Computed values

r²SCAN gives a Ni$_\text{Ge}$ center in diamond-cubic germanium [Fd-3m, No. 227] (neutral) (remark: rough, as its electronic state depends on the k-points) a distance from Ni to Ge (the nearest Ge) of 2.26 Å, a stretching force constant between Ni and Ge (the nearest Ge) of 8.0 eV/Å², a distance from Ni to Ge (the 2nd to 4th nearest Ge) of 2.28 Å and a stretching force constant between Ni and Ge (the 2nd to 4th nearest Ge) of 6.4 eV/Å².